Computed values

## Gd$_5$Pb$_3$ (P6$_3$/mcm)
r2SCAN results
plasma frequency: 1.65 eV
rms Fermi velocity: 3.38 ×10⁵ m/s
resistivity times mean free path: 66.5 ×10⁻¹⁶ Ω m²
lowest plasma frequency: 0.95 eV
highest plasma frequency: 2.53 eV
resistivity times mean free path along best axis: 30.6 ×10⁻¹⁶ Ω m²

## TiPt7Si2 (I4/mmm)
r2SCAN results
plasma frequency: 4.18 eV
rms Fermi velocity: 6.48 ×10⁵ m/s
resistivity times mean free path: 19.6 ×10⁻¹⁶ Ω m²
lowest plasma frequency: 3.47 eV
highest plasma frequency: 4.50 eV
resistivity times mean free path along best axis: 17.3 ×10⁻¹⁶ Ω m²